DFT results

compound & space group & theory & remark & mixing energy relative to NaLi3Be2S4 and NaLi3Be2Te4 in the Cm structure [meV atom⁻¹] \\
\hline
NaLi3Be2Te2S2 & Cm & optPBE-vdW & doubtful: the cell and its end members may not have kept one structure & 20.09 \\
NaLi3Be2TeS3 & Cm, #8 & PET-MAD-S 1.6 (machine-learned potential) & doubtful: the cell and its end members may not have kept one structure & 15.75 \\